Calculated properties

crystal & space group & system & functional & average DOS within approximately ±0.2 eV of the Fermi level [states/eV per atom] & avg. Fermi velocity v$_F$ [10⁵ m/s] \\
\hline
Cd2NF & R-3m & +1% uniaxial strain along [0001] & PBEsol & 0.163 & 2.325 \\